According to DFT-r2SCAN, V_O near the a-HfO2/a-Al2O3 interface (z = 0.1 Å into amorphous Al2O3, with z = 0 at interface 1) (remark: one site in one model; a metastable level in HSE06; the glass itself may hold the carrier; the same calculation in HSE06 missed its lab check) has a transition level above valence band of amorphous HfO2 (0/-1) of 4.06 eV.